Simulation summary

Ir(CH2CHCH2)(CO)3 adsorbed on Ir(211) with a precoverage of 7.7 NH nm⁻², 1.82 nm² cell; rev-vdW-DF2 (remark: an adsorbed state may be short-lived; it may split as it lands); net Bader charge of the adsorbate -0.67 e; ΔΦ (after minus before adsorption) 0.62 eV; highest-frequency harmonic mode of the adsorbate 3091 cm⁻¹
Si interstitial defect near the interface between SiO2 and the underlying Si3N4, 2.4 Å into the amorphous Si3N4 from interface 1, bonded to 2 N + 1 O + 1 Si at charge +2, bonded to 2 N + 1 Si at charge -2; HSE06 (remark: one site in one model; includes a wider rearrangement of the stack; the defect moves or rebonds away from this site; its depth differs with its charge; this method missed its lab check); (0/-2) charge transition level above the VBM of amorphous Si3N4 3.30 eV; depth of the (0/-2) defect level below the conduction band edge of amorphous Si3N4 1.14 eV; (0/-2) charge transition level above the VBM of amorphous SiO2 5.72 eV; depth of the (0/-2) defect level below the conduction band edge of amorphous SiO2 1.76 eV
germanium (Ge) in Fd-3m, no. 227, interstitial carbon atom at a 30° Shockley partial dislocation, Burgers vector 1/6⟨112⟩, line along ⟨110⟩, glide plane (111), core structure: glide set, with its core atoms paired along the line, one defect per 16.1 Å of line; r²SCAN; nearest-neighbour distance of C in the bulk, charge state 0 1.83 Å; Löwdin partial charge of C in the bulk for the 0 charge state -0.85 e; relaxation volume Ω_rel in the bulk for charge state 0 12.7 Å³
V_O–F pair near the monoclinic HfO2(001)/amorphous SiO2 heterointerface, 0.6 Å into the amorphous SiO2 from interface 1; HSE06 (remark: one site in one model; this method missed its lab check); isotropic part of the 177Hf hyperfine tensor at the atom with the largest spin, charge state 0 -34.3 MHz